First-principles data

DFT-PBEsol run on hexagonal Ca3TiCAs2 in P-6m2, No. 187 finished: mean atomic volume = 22.3 Å³/atom